Computed values

* orthorhombic strontium rhodium boride Sr5Rh14B10 in Fmmm: r2SCAN σ_abs/V for a small spherical nanoparticle in water at λ = 400–700 nm 17 μm²/μm³, σ_abs/V for a small spherical nanoparticle in water at λ = 700–1350 nm 6.1 μm²/μm³